Simulation summary

crystal	symmetry	system	theory	remark	result
HfZrO4	Pc	C on O's site next to W on Hf's site, polar orthorhombic phase, Hf and Zr in alternate (001) planes, charge -1, spin 1/2, on the O site with 1 Hf and 2 Zr at a mean 2.11 Å, about C1 symmetry, nucleus: C with 1 W at 1.79 Å and 2 Zr at 2.15 to 2.22 Å, part of the defect, 1.79 Å from the atom with the most spin	r2SCAN on HSE06 geometries	-	net spin within the atom's Voronoi cell -0.062 electrons
diamond-cubic Ge	Fd-3m, no. 227	substitutional carbon impurity complexed with a substitutional nitrogen impurity, at the measured lattice, charge 0, spin 1/2, about C3v symmetry, nucleus: Ge with 4 Ge at 2.44 to 2.50 Å, 3.88 Å from the atom with the most spin, mean of 6 alike	PBEsol on HSE06 geometries	-	net spin within the atom's Voronoi cell 0.009 electrons
rutile SnO<sub>2</sub>	P4<sub>2</sub>/mnm, no. 136	yttrium substituting for tin, charge +1, spin 1, about C2v symmetry, nucleus: Sn with 6 O at 1.99 to 2.16 Å, 2.16 Å from the atom with the most spin, mean of 2 alike	r2SCAN on HSE06 geometries	-	net spin within the atom's Voronoi cell -0.008 electrons
monoclinic HfO<sub>2</sub>	-	sulfur substituting for oxygen complexed with tungsten substituting for hafnium, charge 0, spin 1, on the O site with 3 Hf at a mean 2.08 Å, about C1 symmetry, nucleus: W with 6 O at 2.07 to 2.18 Å and 1 S at 2.28 Å, part of the defect and with the most spin	HSE	-	net spin within the atom's Voronoi cell 1.481 electrons; integrated s spin density inside the atomic PAW sphere 0.074 electrons; site-projected net spin of p character (PAW sphere) 0.006 electrons; d-orbital spin population in the atom's PAW sphere 1.388 electrons
quartz (SiO<sub>2</sub>)	P3<sub>2</sub>21, no. 154	hafnium substituting for silicon complexed with interstitial sodium, charge 0, spin 1/2, about C1 symmetry, nucleus: Hf with 4 O at 1.95 to 2.03 Å, part of the defect and with the most spin	PBEsol on HSE06 geometries	this charge is never the stable one	net spin within the atom's Voronoi cell 0.470 electrons
β-Si<sub>3</sub>N<sub>4</sub>	P6<sub>3</sub>/m, no. 176	interstitial silver, charge -2, spin 1/2, about Cs symmetry, nucleus: Si with 4 N at 1.67 to 1.74 Å, 5.55 Å from the atom with the most spin	r2SCAN on HSE06 geometries	this charge is never the stable one	net spin within the atom's Voronoi cell 0.004 electrons
monoclinic ZrO<sub>2</sub>	P2<sub>1</sub>/c, no. 14	niobium substituting for zirconium complexed with a vacancy on the oxygen sublattice, charge -1, spin 1, on the O site with 4 Zr at a mean 2.21 Å, about C1 symmetry, nucleus: Zr with 6 O at 2.08 to 2.20 Å, 3.31 Å from the atom with the most spin	DD-PBE0 on HSE06 geometries	-	net spin within the atom's Voronoi cell 0.048 electrons
Si2N2O	Cmc21	P on Si's site next to P on Si's site, charge -1, spin 1/2, about C1 symmetry, nucleus: Si with 1 O at 1.62 Å and 3 N at 1.71 to 1.74 Å, 2.63 Å from the atom with the most spin	r2SCAN on HSE06 geometries	this charge is never the stable one	net spin within the atom's Voronoi cell 0.017 electrons
3C-SiC	F-43m, no. 216	molybdenum substituting for silicon, 3C polytype, charge +1, spin 1/2, about D2d symmetry, nucleus: Mo with 4 C at 1.98 Å, part of the defect and with the most spin	DD-PBE0 on HSE06 geometries	-	net spin within the atom's Voronoi cell 0.764 electrons
diamond cubic Si	Fd-3m, no. 227	substitutional germanium impurity complexed with a substitutional selenium impurity, charge +1, spin 1/2, about C3v symmetry, nucleus: Si with 4 Si at 2.36 Å, 8.13 Å from the atom with the most spin, mean of 6 alike	HSE	probably depends on the cell's size	net spin within the atom's Voronoi cell 0.005 electrons; integrated s spin density inside the atomic PAW sphere 0.001 electrons; site-projected net spin of p character (PAW sphere) 0.001 electrons
alpha-Al<sub>2</sub>O<sub>3</sub>	-	hafnium substituting for aluminum complexed with a vacancy on the oxygen sublattice, charge -2, spin 1/2, about C1 symmetry, nucleus: Al with 6 O at 1.79 to 2.00 Å, 3.0 Å from the atom with the most spin	HSE	-	net spin within the atom's Voronoi cell 0.005 electrons; integrated s spin density inside the atomic PAW sphere 0.003 electrons; site-projected net spin of p character (PAW sphere) 0.001 electrons; d-orbital spin population in the atom's PAW sphere 0.001 electrons
cubic GaP	-	germanium substituting for phosphorus, charge 0, spin 1/2, about C1 symmetry, nucleus: P with 4 Ga at 2.36 to 2.39 Å, 3.8 Å from the atom with the most spin	DD-PBE0 on HSE06 geometries	sensitive to the k-mesh	net spin within the atom's Voronoi cell 0.054 electrons
zinc-blende SiGe	F-43m	Ga on Si's site next to Ga on Si's site, an ordered alloy, charge -1, spin 1/2, about C2v symmetry, nucleus: Ga with 4 Ge at 2.42 to 2.45 Å, part of the defect, 2.44 Å from the atom with the most spin, mean of 2 alike	r2SCAN on HSE06 geometries	the cell is far too small for this state	net spin within the atom's Voronoi cell 0.042 electrons
rutile (TiO<sub>2</sub>)	-	platinum substituting for titanium, charge -1, spin 1/2, about D2h symmetry, nucleus: Ti with 6 O at 1.88 to 1.99 Å, 3.58 Å from the atom with the most spin, mean of 4 alike	HSE	-	net spin within the atom's Voronoi cell 0.079 electrons; site-projected net spin of p character (PAW sphere) 0.001 electrons; d-orbital spin population in the atom's PAW sphere 0.080 electrons
wurtzite AlN	P6<sub>3</sub>mc, no. 186	tantalum substituting for aluminum, charge 0, spin 1, about C3v symmetry, nucleus: Al with 4 N at 1.87 to 1.91 Å, 3.31 Å from the atom with the most spin, mean of 3 alike	PBEsol on HSE06 geometries	-	net spin within the atom's Voronoi cell 0.016 electrons
HfSiO4	I41/amd	P on Si's site next to P on Si's site, charge -1, spin 1/2, about C1 symmetry, nucleus: P with 3 O at 1.55 to 1.58 Å and 1 P at 2.23 Å, part of the defect, 2.23 Å from the atom with the most spin	PBEsol on HSE06 geometries	this charge is never the stable one	net spin within the atom's Voronoi cell 0.069 electrons
wurtzite GaN	P6<sub>3</sub>mc, no. 186	interstitial silver, charge +2, spin 1/2, about Cs symmetry, nucleus: Ag with 5 N at 2.07 to 2.45 Å and 5 Ga at 2.35 to 2.57 Å, part of the defect, 2.07 Å from the atom with the most spin	DD-PBE0 on HSE06 geometries	-	net spin within the atom's Voronoi cell 0.118 electrons
A-type La<sub>2</sub>O<sub>3</sub>	-	copper substituting for lanthanum, charge -1, spin 1/2, about Cs symmetry, nucleus: La with 7 O at 2.36 to 2.82 Å, 4.03 Å from the atom with the most spin, mean of 2 alike	HSE	-	net spin within the atom's Voronoi cell 0.003 electrons; site-projected net spin of p character (PAW sphere) 0.001 electrons; d-orbital spin population in the atom's PAW sphere 0.001 electrons; f-electron spin density integrated over the atomic PAW sphere 0.001 electrons